First-principles data

At the RPBE level, O-decorated Σ11 (113)[1-10] STGB of FCC Ir (with 1.17 solute atoms per square nanometre) (remark: the same calculation in r2SCAN missed its lab check) shows a most negative segregation energy among the sites, from the most stable site in bulk Ir (negative = attractive) of -0.64 eV.